Within MACE-MPA-0+D3(BJ) (machine-learned potential), Bi2S2BrI (Pmm2) (remark: doubtful: it relaxed to a cell whose proportions differ from the given one's by over 8%) is found to have a lowest zone-center optical phonon frequency (negative if imaginary) of 14.86 cm^-1.